Relaxed structures from a DFT study of Al on Hf's site next to N on O's site in HfO2 (Pca21); at a 3-fold site of O

They can include metastable forms, forms that only their symmetry keeps from distorting, and reference structures, such as a clean host or a free molecule. Many lattices were held, and may come from another functional. Learned potentials proposed many of the starting structures, and made any amorphous part.

A supercell with the defect (1 Al, 31 Hf, 1 N and 63 O atoms, charge +3, net moment 1 μB), relaxed in r2SCAN:
96
Lattice="10.4922 0 0 0 5.0301 10.1176 5.2461 -10.0602 0" pbc="T T T"
Hf 5.401 -8.863 0.028
Hf 10.662 -8.904 0.027
Hf 13.283 -6.196 0.008
O 6.636 -5.219 1.226
O 4.022 -4.79 1.249
O 1.386 -0.204 1.243
O 11.901 -5.228 1.269
O 9.265 -4.845 1.262
O 6.634 -0.21 1.275
O 3.992 0.192 1.271
O 9.259 0.185 1.252
O 11.197 -7.905 1.848
O 13.874 -7.201 1.841
O 5.965 -2.874 1.804
O 11.228 -2.886 1.811
O 3.307 -2.182 1.805
O 8.596 -2.181 1.825
O 5.945 -7.92 1.905
O 8.53 -7.192 1.873
Hf 5.137 -6.129 2.371
Hf 10.311 -6.206 2.523
Hf 7.705 -3.862 2.509
Hf 5.067 -1.189 2.514
Hf 10.329 -1.182 2.454
Hf 2.459 1.104 2.484
Hf 7.711 1.166 2.525
Hf 12.951 -3.89 2.552
O 6.489 -5.301 3.783
O 3.897 -5.166 3.828
O 11.683 -5.224 3.814
O 9.137 -4.74 3.805
O 1.263 -0.24 3.759
O 6.455 -0.201 3.801
O 3.833 0.203 3.804
O 9.106 0.173 3.788
O 12.503 -7.889 4.346
O 9.73 -7.191 4.343
O 4.537 -2.242 4.299
O 7.194 -2.919 4.351
O 12.469 -2.933 4.386
O 9.902 -1.992 4.477
O 1.787 2.238 4.603
Al 10.509 0.198 5.008
Hf 5.433 1.188 5.05
Hf 8.143 -6.05 5.118
Hf 5.431 -3.901 5.064
Hf 10.669 -3.8 5.075
Hf 2.838 -1.201 5.057
Hf 7.959 -1.201 5.083
Hf 13.124 -6.159 5.168
N 0.645 2.028 5.271
O 6.633 -5.213 6.339
O 9.269 -4.805 6.348
O 14.473 -4.796 6.33
O 11.831 -0.26 6.281
O 6.642 -0.169 6.321
O 9.28 0.12 6.313
O 4.042 0.197 6.306
O 11.847 -5.18 6.357
O 0.791 2.281 6.599
O 6.009 2.223 6.823
O 8.658 2.85 6.801
O 5.931 -2.859 6.852
O 11.173 -2.88 6.926
O 8.53 -2.166 6.919
O 3.317 -2.121 6.91
O 3.356 2.858 6.883
Hf 10.313 -6.202 7.625
Hf 15.52 -6.105 7.624
Hf 7.676 -3.841 7.638
Hf 12.926 -3.802 7.622
Hf 5.097 -1.168 7.6
Hf 10.3 -1.207 7.645
Hf 2.505 1.114 7.558
Hf 7.734 1.171 7.563
O 6.493 -0.18 8.833
O 11.731 -0.184 8.835
O 3.851 0.212 8.839
O 6.436 -5.191 8.867
O 11.717 -5.218 8.87
O 9.074 -4.841 8.869
O 14.332 -4.821 8.852
O 9.106 0.205 8.852
O 1.862 2.203 9.255
O 7.155 -2.861 9.446
O 12.416 -2.861 9.443
O 4.564 -2.125 9.441
O 7.169 2.182 9.363
O 4.534 2.873 9.413
O 9.779 2.862 9.369
O 9.791 -2.164 9.459
Hf 8.055 -1.171 10.115
Hf 5.439 1.198 10.078
Hf 10.665 1.166 10.106
Hf 2.773 3.833 10.095
Hf 8.021 3.864 10.117

A supercell with the defect (1 Al, 31 Hf, 1 N and 63 O atoms, charge +3, net moment 1 μB), relaxed in HSE06:
96
Lattice="10.4922 0 0 0 5.0301 10.1176 5.2461 -10.0602 0" pbc="T T T"
Hf 5.4 -8.86 0.035
Hf 10.661 -8.901 0.034
Hf 8.055 -6.206 0.005
Hf 13.282 -6.203 0.016
Hf 8.019 -1.169 0.005
O 6.644 -5.211 1.232
O 4.034 -4.8 1.25
O 1.396 -0.197 1.245
O 11.911 -5.219 1.271
O 9.274 -4.856 1.266
O 6.643 -0.199 1.278
O 4 0.183 1.276
O 9.268 0.175 1.255
O 11.206 -7.893 1.836
O 13.886 -7.211 1.831
O 5.974 -2.863 1.791
O 11.236 -2.877 1.797
O 3.317 -2.193 1.794
O 8.605 -2.19 1.813
O 5.957 -7.909 1.892
O 8.54 -7.205 1.86
Hf 5.141 -6.124 2.373
Hf 10.31 -6.21 2.531
Hf 7.705 -3.857 2.517
Hf 5.068 -1.193 2.522
Hf 10.329 -1.186 2.46
Hf 2.462 1.099 2.482
Hf 7.709 1.17 2.532
Hf 12.948 -3.886 2.553
O 6.478 -5.282 3.784
O 3.886 -5.179 3.826
O 11.674 -5.214 3.818
O 9.127 -4.749 3.811
O 1.255 -0.233 3.759
O 6.445 -0.189 3.805
O 3.821 0.192 3.806
O 9.097 0.167 3.794
O 12.494 -7.876 4.334
O 9.72 -7.201 4.333
O 7.185 -2.902 4.337
O 4.528 -2.252 4.289
O 12.458 -2.924 4.372
O 9.892 -2.005 4.459
O 1.758 2.262 4.6
Al 10.51 0.204 5.012
Hf 8.146 -6.051 5.131
Hf 5.434 -3.893 5.074
Hf 10.668 -3.797 5.08
Hf 2.835 -1.207 5.063
Hf 7.961 -1.202 5.092
Hf 5.43 1.191 5.059
Hf 13.12 -6.158 5.173
N 0.655 2.022 5.283
O 6.644 -5.197 6.342
O 14.482 -4.805 6.331
O 11.841 -0.257 6.285
O 6.652 -0.157 6.325
O 9.288 0.105 6.319
O 4.048 0.188 6.31
O 11.856 -5.171 6.36
O 9.28 -4.818 6.351
O 0.799 2.291 6.589
O 5.941 -2.845 6.841
O 6.016 2.234 6.811
O 8.661 2.843 6.791
O 11.182 -2.871 6.914
O 8.539 -2.181 6.904
O 3.326 -2.134 6.897
O 3.364 2.847 6.874
Hf 10.313 -6.206 7.631
Hf 15.514 -6.107 7.631
Hf 7.676 -3.837 7.647
Hf 12.924 -3.798 7.628
Hf 5.096 -1.17 7.606
Hf 10.3 -1.212 7.65
Hf 2.506 1.113 7.568
Hf 7.732 1.178 7.571
O 6.479 -0.169 8.837
O 11.719 -0.176 8.838
O 3.838 0.199 8.843
O 6.421 -5.181 8.869
O 11.704 -5.208 8.875
O 9.06 -4.855 8.872
O 14.318 -4.835 8.853
O 9.093 0.193 8.855
O 1.855 2.208 9.248
O 7.144 -2.851 9.434
O 12.405 -2.851 9.432
O 9.778 -2.177 9.445
O 4.552 -2.138 9.427
O 7.159 2.193 9.352
O 4.524 2.86 9.401
O 9.769 2.851 9.356
Hf 5.439 1.202 10.084
Hf 10.663 1.167 10.109
Hf 2.772 3.825 10.1

A supercell with the defect (1 Al, 31 Hf, 1 N and 63 O atoms, charge +3, net moment 1 μB), relaxed in PBEsol:
96
Lattice="10.4922 0 0 0 5.0301 10.1176 5.2461 -10.0602 0" pbc="T T T"
Hf 5.402 -8.863 0.025
Hf 10.663 -8.908 0.023
Hf 13.284 -6.197 0.008
O 6.636 -5.219 1.229
O 1.384 -0.204 1.246
O 11.901 -5.229 1.275
O 4.021 -4.789 1.252
O 9.264 -4.844 1.268
O 6.632 -0.212 1.278
O 3.99 0.193 1.274
O 9.258 0.187 1.255
O 11.196 -7.906 1.844
O 13.874 -7.2 1.838
O 5.965 -2.875 1.802
O 11.229 -2.887 1.811
O 3.307 -2.181 1.802
O 8.597 -2.181 1.823
O 5.947 -7.919 1.896
O 8.531 -7.19 1.871
Hf 5.136 -6.128 2.37
Hf 10.31 -6.205 2.521
Hf 7.703 -3.864 2.506
Hf 5.064 -1.188 2.511
Hf 10.328 -1.18 2.452
Hf 2.458 1.103 2.483
Hf 7.707 1.165 2.521
Hf 12.95 -3.89 2.552
O 6.49 -5.3 3.784
O 3.899 -5.164 3.832
O 11.683 -5.225 3.82
O 9.14 -4.734 3.81
O 1.273 -0.244 3.758
O 6.453 -0.201 3.804
O 3.836 0.206 3.808
O 9.095 0.168 3.787
O 12.5 -7.89 4.343
O 9.728 -7.19 4.339
O 7.196 -2.921 4.349
O 4.536 -2.242 4.295
O 12.47 -2.935 4.386
O 9.912 -1.978 4.485
O 1.781 2.244 4.588
Al 10.508 0.189 5.01
Hf 5.434 1.188 5.047
Hf 8.146 -6.048 5.115
Hf 5.432 -3.903 5.059
Hf 10.671 -3.799 5.075
Hf 2.842 -1.2 5.055
Hf 7.957 -1.201 5.082
Hf 13.124 -6.159 5.168
N 0.645 2.025 5.266
O 6.631 -5.216 6.341
O 14.472 -4.795 6.333
O 11.837 -0.263 6.294
O 6.64 -0.17 6.326
O 9.273 0.123 6.325
O 4.044 0.196 6.31
O 11.845 -5.179 6.36
O 9.268 -4.804 6.354
O 0.793 2.283 6.588
O 5.932 -2.862 6.846
O 6.012 2.222 6.82
O 8.657 2.852 6.803
O 11.173 -2.882 6.927
O 8.53 -2.167 6.917
O 3.319 -2.122 6.907
O 3.357 2.855 6.877
Hf 10.31 -6.204 7.622
Hf 15.519 -6.104 7.622
Hf 7.675 -3.844 7.634
Hf 12.926 -3.802 7.62
Hf 5.097 -1.169 7.597
Hf 10.298 -1.208 7.647
Hf 2.504 1.111 7.56
Hf 7.732 1.169 7.563
O 6.493 -0.182 8.837
O 11.732 -0.186 8.844
O 3.852 0.211 8.844
O 6.438 -5.194 8.871
O 11.719 -5.222 8.873
O 9.075 -4.841 8.874
O 14.334 -4.821 8.856
O 9.105 0.206 8.86
O 1.86 2.202 9.249
O 7.155 -2.863 9.44
O 12.416 -2.864 9.442
O 4.563 -2.124 9.436
O 7.168 2.18 9.362
O 4.531 2.872 9.41
O 9.779 2.862 9.367
O 9.79 -2.164 9.458
Hf 8.055 -1.173 10.115
Hf 5.44 1.197 10.076
Hf 10.666 1.165 10.106
Hf 2.772 3.834 10.093
Hf 8.023 3.864 10.114

A supercell with the defect (1 Al, 31 Hf, 1 N and 63 O atoms, charge +3, net moment 1 μB), relaxed in RPBE:
96
Lattice="10.4922 0 0 0 5.0301 10.1176 5.2461 -10.0602 0" pbc="T T T"
Hf 5.403 -8.865 0.019
Hf 10.664 -8.909 0.015
Hf 13.284 -6.193 0
O 6.627 -5.231 1.219
O 4.01 -4.779 1.249
O 1.373 -0.218 1.239
O 9.246 0.197 1.245
O 11.89 -5.242 1.265
O 9.252 -4.83 1.258
O 6.62 -0.227 1.267
O 3.979 0.206 1.263
O 5.948 -2.894 1.826
O 11.215 -2.905 1.837
O 3.292 -2.169 1.821
O 8.58 -2.165 1.845
O 5.923 -7.943 1.923
O 11.18 -7.925 1.868
O 8.51 -7.171 1.895
O 13.855 -7.184 1.861
Hf 5.135 -6.139 2.368
Hf 10.329 -1.179 2.448
Hf 10.31 -6.205 2.512
Hf 7.703 -3.867 2.502
Hf 5.063 -1.186 2.504
Hf 2.455 1.108 2.48
Hf 7.711 1.162 2.514
Hf 12.956 -3.896 2.551
O 6.501 -5.321 3.778
O 3.916 -5.158 3.832
O 11.697 -5.243 3.809
O 9.154 -4.727 3.797
O 1.281 -0.252 3.756
O 6.468 -0.217 3.793
O 3.845 0.221 3.8
O 9.115 0.187 3.777
O 4.552 -2.225 4.315
O 9.742 -7.18 4.356
O 12.492 -2.955 4.411
O 7.213 -2.941 4.375
O 7.278 2.147 4.366
O 9.922 -1.97 4.501
O 1.786 2.225 4.591
Al 10.509 0.197 5
Hf 5.437 1.185 5.038
Hf 8.142 -6.048 5.103
Hf 5.43 -3.906 5.052
Hf 10.673 -3.803 5.068
Hf 2.84 -1.197 5.051
Hf 7.96 -1.199 5.072
Hf 13.135 -6.166 5.158
N 0.617 2.05 5.246
O 6.62 -5.229 6.333
O 11.836 -5.197 6.347
O 9.255 -4.787 6.343
O 14.462 -4.785 6.325
O 11.823 -0.264 6.282
O 6.627 -0.186 6.315
O 9.268 0.147 6.309
O 4.033 0.209 6.299
O 0.767 2.27 6.588
O 5.995 2.202 6.84
O 8.649 2.862 6.819
O 5.913 -2.881 6.872
O 11.157 -2.899 6.946
O 3.301 -2.101 6.931
O 8.513 -2.141 6.942
O 3.338 2.873 6.893
Hf 2.503 1.115 7.549
Hf 10.311 -6.202 7.615
Hf 15.524 -6.102 7.618
Hf 7.677 -3.843 7.627
Hf 12.928 -3.806 7.612
Hf 5.099 -1.166 7.592
Hf 10.3 -1.201 7.637
Hf 7.733 1.166 7.554
O 14.35 -4.803 8.848
O 6.51 -0.196 8.828
O 11.746 -0.196 8.831
O 3.865 0.23 8.835
O 9.122 0.223 8.848
O 6.456 -5.206 8.863
O 11.735 -5.234 8.86
O 9.092 -4.825 8.863
O 1.87 2.193 9.263
O 7.184 2.163 9.382
O 4.548 2.889 9.43
O 9.795 2.878 9.386
O 7.175 -2.882 9.466
O 12.436 -2.882 9.463
O 4.585 -2.101 9.464
O 9.813 -2.142 9.481
Hf 8.057 -1.168 10.105
Hf 5.44 1.193 10.072
Hf 10.669 1.164 10.104
Hf 2.774 3.838 10.088
Hf 8.024 3.864 10.108
